Compound	Space group	System	Theory	Result	experimental value
monoclinic TaFeLaSrO₆	Pc, No. 7	-	r²SCAN+U	maximum on-site magnetic moment 3.45 μ_B; saturation magnetization 0.00 T; energy gain of the FM state over the most stable alternative spin configuration -5 meV per magnetic atom	-
orthorhombic Ga₂Ru₃MnMoTi	Cmme, No. 67	-	DFT-PBEsol	net magnetic moment μ 0.1 μ_B/atom	-
monoclinic bismuth manganese oxide (BiMnO₃)	Cc, No. 9	-	HSE06+D3	maximum on-site magnetic moment 3.26 μ_B; saturation magnetization 0.69 T	BiMnO3 (monoclinic perovskite, C2): ordered moment 3.2 μB (for Mn, 20 K, neutron powder diffraction); BiMnO3 (phase not stated): saturation moment per atom 0.72 μB (bulk, low temperature, per perovskite unit cell)
Ba2ZnTeO6	Fm-3m	(100) surface	r²SCAN+rVV10	surface formation energy 1.4 J m-2	-
orthorhombic molybdenum nickel arsenide (MoNi₃As₃)	Pbam, No. 55	-	r²SCAN+rVV10	density 8.35 g/cm^3; energy relative to competing phases 39 meV atom⁻¹; cohesive energy 4.56 eV/atom; total density of states (TDOS) at EF 0.38 per eV per atom	-
Pd3InAs3	P63/mmc	-	r²SCAN+rVV10	heat of formation -0.2 eV/atom	-
orthorhombic copper rhodium oxide (CuRh₂O₆)	Pnnm, No. 58	-	r²SCAN+U+rVV10	density 6.70 g/cm^3; energy relative to competing phases 81 meV atom⁻¹	-
KCuMoS4	I-4	-	DFT-r2SCAN	heat of formation -0.8 eV/atom	-
orthorhombic titanium manganese phosphide (TiMnP)	Pnma, No. 62	double counting: fixed, bands: pbesol, kelvin: 600	PBEsol+DMFT at 600 K with a fixed double counting, paramagnetic	Eg (DMFT, paramagnetic) 0.0 eV; largest screened local moment along one axis from paramagnetic DMFT 1.52 μ_B; max. local √⟨m_z²⟩ (DMFT) 2.37 μ_B	-
ZrWS5	Cmcm	-	r²SCAN+rVV10	density 4.98 g/cm^3; energy relative to competing phases 280 meV atom⁻¹; cohesive energy 5.19 eV/atom; total density of states (TDOS) at EF 0.14 per eV per atom	-
tetragonal copper magnesium nickel oxide (CuMgNi₂O₄)	I4/mmm, No. 139	-	r²SCAN+U	bulk modulus K 193 GPa	-
naquite (FeSi)	-	(111) facet	DFT-r2SCAN	surface formation energy 2.2 J m-2	-
monoclinic intermetallic NiCu₆Sn	C2/m, No. 12	-	DFT-r2SCAN	volume 13 Å^3/atom	-
orthorhombic niobium iron germanide (NbFeGe)	Pnma, No. 62	double counting: fixed, bands: pbesol, kelvin: 600	PBEsol+DMFT at 600 K with a fixed double counting, paramagnetic	Eg (DMFT, paramagnetic) 0.0 eV; effective mass enhancement from dynamical mean-field theory 3.33; Sommerfeld constant per formula unit calculated within DMFT 44.9 mJ/(mol K²); largest screened local moment along one axis from paramagnetic DMFT 1.40 μ_B; max. local √⟨m_z²⟩ (DMFT) 2.13 μ_B	-
monoclinic titanium vanadium oxide (TiVO₄)	P2/m, No. 10	-	r²SCAN+U	volume 11 Å^3/atom	-
monoclinic GeSi₂O₆	C2, No. 5	-	DFT-r2SCAN	density 3.21 g/cm^3; energy relative to competing phases 29 meV atom⁻¹; cohesive energy 5.95 eV/atom	-